Simulation summary

Crystal & Space group & System & Theory & Remark & Result \\
\hline
TiTaAl$_{4}$ & No. 63 & point defect $\mathrm{H_{i}}^{0}$, 36-atom cell & r2SCAN+SOC & - & density of states within about 0.4 eV of the Fermi energy 0.416 states/eV per atom \\
PtGaSi & No. 216 & point defect $\mathrm{Pb_{Si}}$, 1 in 8 & AM05 & - & density of states within about 0.4 eV of the Fermi energy 0.302 states/eV per atom \\
Y$_{6}$BiSe$_{5}$ & No. 12 & - & BEEF-vdW & - & density of states within about 0.4 eV of the Fermi energy 0.483 states/eV per atom \\
MgZrPtAg & No. 216 & point defect $\mathrm{Hf_{Zr}}$, 1 in 8 & r2SCAN+SOC & - & density of states within about 0.4 eV of the Fermi energy 0.587 states/eV per atom \\
Y$_{2}$Ni$_{4}$AuAs$_{3}$ & No. 115 & point defect $\mathrm{V_{Y}}^{0}$, 30-atom cell & r2SCAN & - & density of states within about 0.4 eV of the Fermi energy 0.595 states/eV per atom \\
ScCoSn$_{4}$ & No. 69 & - & HSE06 & - & density of states within about 0.4 eV of the Fermi energy 0.373 states/eV per atom \\
Hf$_{4}$Zr$_{3}$N$_{8}$ & No. 12 & point defect $\mathrm{W_{Zr}}$ (site 2 of 2), 1 in 6 & PBEsol & - & density of states within about 0.4 eV of the Fermi energy 0.239 states/eV per atom \\
Hf2RhAu3 & P4mm & Mn substituting for Hf (next to 6 Au and 4 Rh), 1 in 8 & r2SCAN+rVV10 & - & density of states within about 0.4 eV of the Fermi energy 0.436 states/eV per atom; spin polarization P close to the Fermi level 7.89 %; net spin magnetic moment per cell 4.396 Bohr magnetons; max. atomic spin moment m$_{s}$ 4.252 Bohr magnetons \\
YRhAu$_{2}$ & No. 139 & point defect $\mathrm{Rh_{i}}^{0}$, 36-atom cell & optB88-vdW & - & density of states within about 0.4 eV of the Fermi energy 0.451 states/eV per atom \\
In3Te4 & R-3m & I substituting for Te (3-fold site), 1 in 16 & r2SCAN+rVV10 & - & density of states within about 0.4 eV of the Fermi energy 0.230 states/eV per atom \\
Au$_{3}$Zn$_{7}$Cu & No. 8 & - & HSE06 & - & density of states within about 0.4 eV of the Fermi energy 0.185 states/eV per atom; formation energy referenced to the C2/m phases of Au$_{3}$Cu$_{8}$ and Au$_{3}$Zn$_{8}$ -33.81 meV atom⁻¹ \\
NbVW$_{2}$ & No. 216 & point defect $\mathrm{Ti_{V}}$, 1 in 8 & r2SCAN & - & density of states within about 0.4 eV of the Fermi energy 0.887 states/eV per atom \\
NbAu$_{2}$ & No. 139 & point defect $\mathrm{Nb_{Au}}^{0}$, 27-atom cell & r2SCAN & - & density of states within about 0.4 eV of the Fermi energy 0.643 states/eV per atom \\
MgAu$_{5}$Ag$_{2}$ & No. 12 & point defect $\mathrm{Ag_{Mg}}^{0}$, 32-atom cell & r2SCAN+SOC & - & density of states within about 0.4 eV of the Fermi energy 0.283 states/eV per atom \\
La$_{4}$GaSb & No. 15 & point defect $\mathrm{V_{Ga}}^{0}$, 24-atom cell & HSEsol & - & density of states within about 0.4 eV of the Fermi energy 0.905 states/eV per atom \\
Ta5Nb2MoC8 & C2/m & V substituting for Nb, 1 in 4 & r2SCAN & - & density of states within about 0.4 eV of the Fermi energy 0.335 states/eV per atom \\
NiSn2 & Fm-3m & - & PBEsol & doubtful & density of states within about 0.4 eV of the Fermi energy 0.366 states/eV per atom \\
Sr$_{3}$Ir$_{4}$Sn$_{4}$ & No. 121 & - & PBEsol & - & density of states within about 0.4 eV of the Fermi energy 0.481 states/eV per atom \\
Co$_{5}$Ga$_{3}$Sn$_{2}$ & No. 11 & point defect $\mathrm{Sn_{i}}^{0}$, 40-atom cell & HSE06 & - & density of states within about 0.4 eV of the Fermi energy 0.456 states/eV per atom \\
CaLa2CBi & P4/mmm & B substituting for C, 25% B & vdW-DF-cx & - & density of states within about 0.4 eV of the Fermi energy 0.559 states/eV per atom \\
Ba$_{5}$Al$_{5}$Sn & No. 187 & point defect $\mathrm{Cd_{Sn}}$, 1 in 4 & HSE06 & - & density of states within about 0.4 eV of the Fermi energy 0.386 states/eV per atom \\
CaY$_{2}$ZrP$_{4}$ & No. 10 & - & HSE06 & - & density of states within about 0.4 eV of the Fermi energy 0.097 states/eV per atom \\
Ti$_{5}$Sn$_{4}$ & No. 193 & - & optPBE-vdW & - & density of states within about 0.4 eV of the Fermi energy 0.805 states/eV per atom \\
V$_{3}$N$_{2}$ & No. 167 & point defect $\mathrm{N_{i}}^{0}$, 40-atom cell & HSE06 & - & density of states within about 0.4 eV of the Fermi energy 0.458 states/eV per atom \\